| compound | case | theory | result |
|---|---|---|---|
| B–Sb pair (neutral atoms, isolated) | minimum-energy electronic state among those found | scalar-relativistic r2SCAN | E(HOMO) at a distance of 1.5 Å -6.60 eV; E(HOMO) at a distance of 1.6 Å -6.36 eV; E(HOMO) at a distance of 1.8 Å -5.88 eV; E(HOMO) at a distance of 2 Å -5.54 eV |
| Hf–Pt pair (neutral atoms, isolated) | minimum-energy electronic state among those found | scalar-relativistic r2SCAN | E(HOMO) at a distance of 1 Å -4.33 eV; E(HOMO) at a distance of 1.1 Å -4.18 eV; E(HOMO) at a distance of 1.2 Å -4.02 eV; E(HOMO) at a distance of 1.3 Å -4.00 eV; E(HOMO) at a distance of 1.4 Å -3.74 eV; E(HOMO) at a distance of 1.5 Å -3.79 eV |
| Mn–Sb pair (neutral atoms, isolated) | minimum-energy electronic state among those found | scalar-relativistic r2SCAN | E(HOMO) at a distance of 0.3 Å -6.41 eV; E(HOMO) at a distance of 0.35 Å -3.16 eV; E(HOMO) at a distance of 0.4 Å -4.77 eV; E(HOMO) at a distance of 0.45 Å -6.24 eV; E(HOMO) at a distance of 0.5 Å -4.85 eV; E(HOMO) at a distance of 0.6 Å -3.98 eV |
| C–Pb pair (neutral atoms, isolated) | minimum-energy electronic state among those found | scalar-relativistic r2SCAN | E(HOMO) at a distance of 0.5 Å -7.04 eV; E(HOMO) at a distance of 0.6 Å -6.60 eV; E(HOMO) at a distance of 0.7 Å -6.54 eV; E(HOMO) at a distance of 0.8 Å -6.58 eV; E(HOMO) at a distance of 0.9 Å -6.67 eV; E(HOMO) at a distance of 1 Å -6.75 eV |
| Mn–Tc pair (neutral atoms, isolated) | minimum-energy electronic state among those found | scalar-relativistic r2SCAN | E(HOMO) at a distance of 0.6 Å -3.27 eV; E(HOMO) at a distance of 0.7 Å -3.97 eV; E(HOMO) at a distance of 0.8 Å -4.04 eV; E(HOMO) at a distance of 0.9 Å -4.20 eV; E(HOMO) at a distance of 1 Å -3.44 eV; E(HOMO) at a distance of 1.1 Å -3.42 eV |
| Ta–Os pair (neutral atoms, isolated) | minimum-energy electronic state among those found | scalar-relativistic r2SCAN | E(HOMO) at a distance of 1.6 Å -3.78 eV; E(HOMO) at a distance of 1.8 Å -4.01 eV; E(HOMO) at a distance of 2 Å -4.28 eV |
| Pt–Bi pair (neutral atoms, isolated) | minimum-energy electronic state among those found | scalar-relativistic r2SCAN | E(HOMO) at a distance of 1.6 Å -4.43 eV; E(HOMO) at a distance of 1.8 Å -4.31 eV; E(HOMO) at a distance of 2 Å -4.40 eV; E(HOMO) at a distance of 2.2 Å -4.57 eV; E(HOMO) at a distance of 2.4 Å -4.76 eV |
| O–W pair (neutral atoms, isolated) | minimum-energy electronic state among those found | scalar-relativistic r2SCAN | E(HOMO) at a distance of 0.5 Å -4.81 eV; E(HOMO) at a distance of 0.6 Å -4.56 eV; E(HOMO) at a distance of 0.7 Å -2.97 eV; E(HOMO) at a distance of 0.8 Å -3.49 eV; E(HOMO) at a distance of 0.9 Å -3.38 eV; E(HOMO) at a distance of 1 Å -4.23 eV |
| In–Re pair (neutral atoms, isolated) | minimum-energy electronic state among those found | scalar-relativistic r2SCAN | E(HOMO) at a distance of 0.9 Å -5.31 eV; E(HOMO) at a distance of 1 Å -5.21 eV; E(HOMO) at a distance of 1.1 Å -5.06 eV; E(HOMO) at a distance of 1.2 Å -5.05 eV; E(HOMO) at a distance of 1.3 Å -4.61 eV; E(HOMO) at a distance of 1.4 Å -5.12 eV |
| Xe–W pair (neutral atoms, isolated) | minimum-energy electronic state among those found | scalar-relativistic r2SCAN | E(HOMO) at a distance of 0.9 Å -4.33 eV; E(HOMO) at a distance of 1 Å -4.42 eV; E(HOMO) at a distance of 1.1 Å -4.37 eV; E(HOMO) at a distance of 1.2 Å -4.38 eV; E(HOMO) at a distance of 1.3 Å -4.01 eV; E(HOMO) at a distance of 1.4 Å -3.71 eV |
| Fe–Co pair (neutral atoms, isolated) | minimum-energy electronic state among those found | scalar-relativistic r2SCAN | E(HOMO) at a distance of 0.25 Å -6.33 eV; E(HOMO) at a distance of 0.3 Å -4.76 eV; E(HOMO) at a distance of 0.35 Å -3.45 eV; E(HOMO) at a distance of 0.4 Å -4.28 eV; E(HOMO) at a distance of 0.45 Å -4.30 eV; E(HOMO) at a distance of 0.5 Å -4.80 eV |
| an isolated pair of neutral H and Bi atoms | lowest electronic state found | scalar-relativistic r2SCAN | E(HOMO) at a distance of 0.7 Å -5.85 eV; E(HOMO) at a distance of 0.8 Å -6.08 eV; E(HOMO) at a distance of 0.9 Å -5.91 eV; E(HOMO) at a distance of 1 Å -5.78 eV; E(HOMO) at a distance of 1.1 Å -5.67 eV; E(HOMO) at a distance of 1.2 Å -5.60 eV |
| B–F pair (neutral atoms, isolated) | minimum-energy electronic state among those found | scalar-relativistic r2SCAN | E(HOMO) at a distance of 0.05 Å -5.02 eV; E(HOMO) at a distance of 0.07 Å -5.39 eV; E(HOMO) at a distance of 0.1 Å -5.66 eV; E(HOMO) at a distance of 0.125 Å -5.20 eV; E(HOMO) at a distance of 0.15 Å -4.79 eV; E(HOMO) at a distance of 0.2 Å -4.27 eV |
| In–Ba pair (neutral atoms, isolated) | minimum-energy electronic state among those found | scalar-relativistic r2SCAN | E(HOMO) at a distance of 2.4 Å -2.93 eV; E(HOMO) at a distance of 2.6 Å -3.03 eV; E(HOMO) at a distance of 2.8 Å -3.15 eV |
| Kr–Tc pair (neutral atoms, isolated) | minimum-energy electronic state among those found | scalar-relativistic r2SCAN | E(HOMO) at a distance of 0.3 Å -4.71 eV; E(HOMO) at a distance of 0.35 Å -1.00 eV; E(HOMO) at a distance of 0.4 Å -2.32 eV; E(HOMO) at a distance of 0.45 Å -5.22 eV; E(HOMO) at a distance of 0.5 Å -5.45 eV; E(HOMO) at a distance of 0.6 Å -4.83 eV |
| Li–Re pair (neutral atoms, isolated) | minimum-energy electronic state among those found | scalar-relativistic r2SCAN | E(HOMO) at a distance of 0.4 Å -6.37 eV; E(HOMO) at a distance of 0.45 Å -6.43 eV; E(HOMO) at a distance of 0.5 Å -5.98 eV; E(HOMO) at a distance of 0.6 Å -5.45 eV; E(HOMO) at a distance of 0.7 Å -5.24 eV; E(HOMO) at a distance of 0.8 Å -5.13 eV |
| C–Al pair (neutral atoms, isolated) | minimum-energy electronic state among those found | scalar-relativistic r2SCAN | E(HOMO) at a distance of 0.07 Å -2.16 eV; E(HOMO) at a distance of 0.1 Å -2.10 eV; E(HOMO) at a distance of 0.125 Å -1.93 eV; E(HOMO) at a distance of 0.15 Å -2.04 eV; E(HOMO) at a distance of 0.2 Å -9.50 eV; E(HOMO) at a distance of 0.25 Å -7.72 eV |
| an isolated pair of neutral K and Sc atoms | lowest electronic state found | scalar-relativistic r2SCAN | E(HOMO) at a distance of 1.8 Å -2.52 eV; E(HOMO) at a distance of 2 Å -2.78 eV; E(HOMO) at a distance of 2.2 Å -2.93 eV; E(HOMO) at a distance of 2.4 Å -2.88 eV; E(HOMO) at a distance of 2.6 Å -2.73 eV; E(HOMO) at a distance of 2.8 Å -2.55 eV |
| an isolated pair of neutral B and In atoms | lowest electronic state found | scalar-relativistic r2SCAN | E(HOMO) at a distance of 0.9 Å -6.07 eV; E(HOMO) at a distance of 1 Å -5.95 eV; E(HOMO) at a distance of 1.1 Å -5.84 eV; E(HOMO) at a distance of 1.2 Å -5.78 eV; E(HOMO) at a distance of 1.3 Å -5.76 eV; E(HOMO) at a distance of 1.4 Å -5.77 eV |
| Si–Mo pair (neutral atoms, isolated) | minimum-energy electronic state among those found | scalar-relativistic r2SCAN | E(HOMO) at a distance of 0.5 Å -5.03 eV; E(HOMO) at a distance of 0.6 Å -4.57 eV; E(HOMO) at a distance of 0.7 Å -4.48 eV; E(HOMO) at a distance of 0.8 Å -4.79 eV; E(HOMO) at a distance of 0.9 Å -4.54 eV; E(HOMO) at a distance of 1 Å -3.50 eV |
| Li–C pair (neutral atoms, isolated) | minimum-energy electronic state among those found | scalar-relativistic r2SCAN | E(HOMO) at a distance of 1.2 Å -4.05 eV; E(HOMO) at a distance of 1.3 Å -4.43 eV; E(HOMO) at a distance of 1.4 Å -4.65 eV; E(HOMO) at a distance of 1.5 Å -4.78 eV |
| Ti–Ge pair (neutral atoms, isolated) | minimum-energy electronic state among those found | scalar-relativistic r2SCAN | E(HOMO) at a distance of 0.6 Å -2.85 eV; E(HOMO) at a distance of 0.7 Å -3.61 eV; E(HOMO) at a distance of 0.8 Å -3.71 eV; E(HOMO) at a distance of 0.9 Å -4.09 eV; E(HOMO) at a distance of 1 Å -3.87 eV; E(HOMO) at a distance of 1.1 Å -3.05 eV |
| system of two uncharged F atoms in free space | minimum-energy electronic state among those found | scalar-relativistic r2SCAN | E(HOMO) at a distance of 0.07 Å -9.78 eV; E(HOMO) at a distance of 0.1 Å -9.44 eV; E(HOMO) at a distance of 0.125 Å -9.33 eV; E(HOMO) at a distance of 0.15 Å -9.26 eV; E(HOMO) at a distance of 0.2 Å -7.55 eV; E(HOMO) at a distance of 0.25 Å -5.73 eV |
| Li–Bi pair (neutral atoms, isolated) | minimum-energy electronic state among those found | scalar-relativistic r2SCAN | E(HOMO) at a distance of 1.5 Å -4.93 eV; E(HOMO) at a distance of 1.6 Å -4.40 eV; E(HOMO) at a distance of 1.8 Å -4.09 eV; E(HOMO) at a distance of 2 Å -3.90 eV; E(HOMO) at a distance of 2.2 Å -3.98 eV; E(HOMO) at a distance of 2.4 Å -4.00 eV |